rev-vdW-DF2//r2SCAN+rVV10 predicts that the reaction N(g) → N(surface) on N-covered Ru(10$\bar{1}$0) at a coverage of 6.5 N atoms/nm², starting from the clean surface (0.92 nm² cell) (remark: r2SCAN+rVV10 missed its lab check; r2SCAN+rVV10's magnetism here may be an artefact) has a mean differential reaction energy over the range from zero to this coverage of -5.84 eV.
HSE06//r2SCAN+rVV10 gives the reaction 1/2 F2(g) → F(surface) on initially bare 4H-SiC(11$\bar{2}$0) after adsorption of 22.4 F per nm² (1.07 nm² cell) (remark: r2SCAN+rVV10 missed its lab check on metals; a rebuilt layer, which a real surface needn't reach) a mean differential reaction energy over the range from zero to this coverage of -4.05 eV and an average reaction energy from 18.7 per nm² to this coverage of -3.86 eV.
RPBE//r2SCAN+rVV10 gives the reaction HBr(g) → HBr(surface, split or whole) on bare buckled-dimer Si(100), p(2×2) cell, following HBr adsorption to 5.1 × 10¹⁴ molecules cm⁻² (1.18 nm² cell) (remark: r2SCAN+rVV10 missed its lab check on metals; a rebuilt layer, which a real surface needn't reach) an average reaction energy from 3.4 per nm² to this coverage of -0.36 eV.
HSE06//r2SCAN+rVV10 gives the reaction H(surface) + 1/2 F2(g) → F(surface) + 1/2 H2(g) on H-passivated Ge(111) (one H per top Ge atom) in which 7.2 H/nm² have been swapped for F (1.25 nm² cell) (remark: r2SCAN+rVV10 missed its lab check on metals) a mean differential reaction energy over the range from zero to this coverage of -2.99 eV.
r2SCAN+rVV10 predicts that the reaction HF(g) → F(surface) + 1/2 H2(g) on initially bare Au(111), after adsorbing 27.5 F per nm² (0.87 nm² cell) (remark: this method missed its lab check; a rebuilt layer, which a real surface needn't reach) has a mean differential reaction energy over the range from zero to this coverage of 1.12 eV.
r2SCAN+rVV10 predicts that the reaction NH3(g) → N(surface) + 3/2 H2(g) on N-covered Al(100) at a coverage of 12.6 N atoms/nm², starting from the clean surface (1.27 nm² cell) (remark: this method missed its lab check; a rebuilt layer, which a real surface needn't reach) has a mean differential reaction energy over the range from zero to this coverage of -1.31 eV.
RPBE//r2SCAN+rVV10 predicts that the reaction Br(g) → Br(surface) on initially bare Rh(100), after adsorbing 13.9 Br per nm² (1.15 nm² cell) (remark: r2SCAN+rVV10 missed its lab check; a rebuilt layer, which a real surface needn't reach; its electronic state is in doubt) has a mean differential reaction energy over the range from zero to this coverage of -1.95 eV.
r2SCAN+rVV10 gives the reaction NH2(surface) + 1/2 Cl2(g) → Cl(surface) + 1/2 N2(g) + H2(g) on GaN(10$\bar{1}$0) with 6.1 × 10¹⁴ NH$_2$ cm⁻² replaced by Cl, starting from one NH$_2$ per top Ga and one H per top N (0.99 nm² cell) (remark: not checked against measurements) a mean differential reaction energy over the range from zero to this coverage of -0.87 eV.